Simulation summary

Crystal & Space group & Method & Remark & Result \\
\hline
AgAlSiSe4 & I-4 & GGA-PBEsol & - & lowest optical phonon at the zone centre (negative if imaginary) 51.53 cm⁻¹; mean electronic relative permittivity 7.586; long-wavelength refractive index (mean over directions) 2.754; birefringence (extraordinary less ordinary index) -0.038 \\
Co$_3$Cu$_3$Sn$_2$ & Pm & MACE-MPA-0 (machine-learned potential) & doubtful: it relaxed to a cell whose proportions differ from the given one's by over 8% & lowest optical phonon at the zone centre (negative if imaginary) 44.17 cm⁻¹ \\
GeIrZn$_2$ & P6$_3$/mmc & MACE-MPA-0 (machine-learned potential) & - & lowest optical phonon at the zone centre (negative if imaginary) 57.93 cm⁻¹ \\
AsBi$_2$Cu$_6$N & Fm-3m & MACE-MPA-0 (machine-learned potential) & - & lowest optical phonon at the zone centre (negative if imaginary) -26.24 cm⁻¹ \\
LuMn6Se8 & Fm-3m & PET-OMat-S (machine-learned potential) & not the ground state & lowest optical phonon at the zone centre (negative if imaginary) 25.28 cm⁻¹ \\
Cl$_6$KYZn & P312 & BEEF-vdW & - & lowest optical phonon at the zone centre (negative if imaginary) 48.74 cm⁻¹ \\
Pd5Zn3 & Cmmm & MACE-MPA-0 (machine-learned potential) & - & lowest optical phonon at the zone centre (negative if imaginary) 48.65 cm⁻¹ \\
O$_4$SiSr$_2$ & I4/mmm & vdW-DF-C09 & - & lowest optical phonon at the zone centre (negative if imaginary) 152.2 cm⁻¹ \\